Q: What does DFT (r2SCAN) give for ScHf2N2 (space group Immm)?
A: The mean atomic volume is 14 Å3/atom.

Q: What does SCAN give for WRuSi2 (space group P-6m2)?
A: The ΔHf is -0.2 eV/atom.

Task: estimate the vdW-DF-cx result for RhMoTa2 (space group P4/mmm).
Answer: near-Fermi-level density of states (DOS, window half-width ≈ 0.2 eV) 0.694 states/eV per atom and mean magnitude of the group velocity on the Fermi surface 4.233 10⁵ m/s

Task: estimate the DFT-PBEsol result for SnZn2 (space group Fm-3m).
Answer: mean atomic volume 21 Å3/atom

Task: estimate the r2SCAN+D3(BJ) result for Al4Se3S3 (space group Cm) (-1% uniaxial strain along [001]).
Answer: lowest Γ-point phonon frequency excluding acoustic modes (imaginary reported as negative) 54.55 1/cm

Task: estimate the WC result for In2AgZn (space group P4mm).
Answer: theoretical VBM–CBM gap 0.0 eV

Task: estimate the MS-PBEl result for InBPAs (space group Pmm2).
Answer: mean atomic volume 19 Å3/atom

Q: What does DFT-PBEsol give for InAgSe2 (space group P3m1)?
A: The ΔHf is -0.3 eV/atom.
In experiments on InAgSe2 (I-42d), the formation enthalpy is -0.6265 eV/atom.

Q: What does DFT (LDA) give for CCl4 (space group I-42m)?
A: The mean atomic volume is 22 Å3/atom.

Task: estimate the hybrid DFT (HSE06) result for ordered MgSiP0.5Sb0.5As (space group C2) (biaxially strained by -3% in the (001) plane).
Answer: theoretical lowest direct band-gap energy E_dir 1.409 eV

Q: What does DFT (r2SCAN) give for ordered Ti0.75Zr0.25 (space group Cmmm) (lattice fixed to that of Sc3Zr) (remark: doubtful)?
A: The mean NN distance is 3.229 Å and the average of the 12 shortest interatomic distances from the Ti site is 3.248 Å.

Task: estimate the mTASK result for Li2LaInTe4 (space group P2/m).
Answer: CBM effective mass 0.57 m_0

Task: estimate the DFT (r2SCAN) result for ordered Cs0.5K0.5BeBr3 (space group Cm) (biaxially strained by -0.75% in the (100) plane).
Answer: strain-induced change in total energy 0.437 meV/atom and half-trace of the in-plane stress tensor (compression negative) -0.299 GPa

Task: estimate the DFT (LDA) result for MnAgO2 (space group C2/m) (remark: not the ground state).
Answer: near-Fermi-level density of states (DOS, window half-width ≈ 0.2 eV) 0.188 states/eV per atom, mean magnitude of the group velocity on the Fermi surface 2.068 10⁵ m/s, spin polarisation near the Fermi level 10.38 % and maximum atom-resolved spin moment 3.120 μ_B

Q: What does DFT (LDA) give for TiPbF6 (space group Fm-3m)?
A: The bulk modulus K is 64 GPa.

Task: estimate the DFT-PBEsol result for BaHfP2O8 (space group P-3m1) (-1.5% biaxial strain in the (0001) plane).
Answer: strain-induced change in total energy 4.780 meV/atom and half-trace of the in-plane stress tensor (compression negative) -3.477 GPa